First-principles data

1. orthorhombic N5 Si1 Th2 Y1 (Pna2₁): G0W0 from r²SCAN, before the exciton calculated band gap by G0W0, before the exciton 2.98 eV
2. tetragonal Pb1 Y1 (P4/mmm): r²SCAN (remark: the magnetic order is undecided) net moment 0.00 μB per atom
3. rhombohedral Ba2 O9 Sr1 Y4 (R3c): BEEF-vdW net moment 0.00 μB per atom
4. monoclinic Rb2 Te5 (C2/m): r²SCAN bulk modulus 15 GPa
5. RbPdF4 (P4/mmm): r²SCAN density 4.27 g/cm³, energy above competing phases 62 meV/atom, cohesive energy 3.44 eV/atom, states at Fermi level 0.10 per eV per atom
6. ThTe2 (P-3m1), compare: structure: PBEsol against the same structure energy in PBEsol above the lower structure in its try's report 129 meV per atom
7. triclinic S5 Sb4 Se1 (P1): r²SCAN+rVV10 density 4.45 g/cm³, cohesive energy 3.20 eV/atom
8. orthorhombic K2 O4 Ru1 (Pnma): r²SCAN+rVV10 largest atomic moment 0.79 μB, magnetisation 0.00 T, lead of parallel spins over the best other order -6 meV per magnetic atom
9. LiCo2TeO6 (R3): r²SCAN+U energy of formation -1.46 eV per atom
10. tetragonal As4 Mo4 Ru1 Ti1 (P4/m): r²SCAN energy of formation -0.25 eV per atom
11. triclinic Cl2 O4 S2 (P1): rev-vdW-DF2 net moment 0.00 μB per atom
12. hexagonal Cl3 Rb1 Y1 (P6₃/mmc): r²SCAN+rVV10 density 3.21 g/cm³, energy above competing phases 134 meV/atom, cohesive energy 4.12 eV/atom, states at Fermi level 0.37 per eV per atom
13. tetragonal Bi3 Mg3 Rh8 Y2 (P4/mmm): r²SCAN net moment 0.00 μB per atom
14. orthorhombic I4 K1 Li3 (Pmn2₁): r²SCAN density 3.07 g/cm³, energy above competing phases 39 meV/atom, cohesive energy 2.76 eV/atom
15. rhombohedral Cl4 Hf1 Li1 Zr3 (R-3m): r²SCAN+D4 calculated band gap 0.00 eV
16. Lu3NS3 (R3c): r²SCAN density 7.87 g/cm³, energy above competing phases 145 meV/atom, cohesive energy 5.88 eV/atom
17. Cs2Cu2ZrTe4 (P42/mcm): GGA-PBE volume 34.9 Å³ per atom
18. Li3Al3Se4S2 (Pna21): r²SCANh calculated band gap 4.70 eV
19. orthorhombic Mn3 Rb2 Te4 (Ibam): r²SCAN density 4.60 g/cm³, energy above competing phases -65 meV/atom, cohesive energy 3.19 eV/atom
20. orthorhombic Ge1 Pd1 Y1 (Imm2): r²SCAN volume 19.5 Å³ per atom
21. orthorhombic Cl3 O3 Sc1 Y2 (Cmme): HSE calculated band gap 5.68 eV
22. rhombohedral Cr5 Cs12 F7 O16 (R3): HSE net moment 0.07 μB per atom
23. orthorhombic Ca1 Pb2 Tl2 (Cmmm): r²SCAN+rVV10 energy of formation -0.28 eV per atom
24. ScPdAs (P-62m): r²SCAN volume 17.1 Å³ per atom
25. monoclinic Li2ZrO3 (C2/c): r²SCAN density 4.19 g/cm³, energy above competing phases -18 meV/atom, cohesive energy 5.85 eV/atom [expt.: density = 4150 kg/m³, or 4.15 g/cm³ (298 K, theoretical density)]
26. orthorhombic H2 O4 Se1 (P2₁2₁2₁): r²SCAN+D4 net moment 0.00 μB per atom
27. LiCoBeH6 (F-43m): r²SCAN energy of formation -0.07 eV per atom
28. monoclinic B2 Co3 O6 (C2): r²SCAN+U calculated least direct gap 3.54 eV
29. Ti2Bi (I4/mmm): r²SCAN volume 21.6 Å³ per atom
30. IrTeBr (F-43m): GGA-PBE net moment 0.00 μB per atom
31. monoclinic Cu1 S1 Se1 Y1 (P2₁/c): r²SCAN+D4 volume 19.4 Å³ per atom
32. hexagonal Te12 Th7 (P-6): r²SCAN+rVV10 size of the spin polarisation at Fermi level 4 %